DFT results

indium(III) antimonide-I, Cl_i defect; DD-RSH-CAM; Cl–In nearest-neighbour bond length for charge +1 2.50 Å
zinc-blende InAs in F-43m, Cl on As's site; HSE06 hybrid DFT; Cl–In nearest-neighbour bond length for charge +2 2.81 Å; off-centre displacement of the Cl atom at charge +2 0.10 Å
wurtzite indium(III) nitride in P6_3mc, Cl_N defect; r2SCAN meta-GGA; Cl–In nearest-neighbour bond length for charge +2 2.59 Å; off-centre displacement of the Cl atom at charge +2 0.07 Å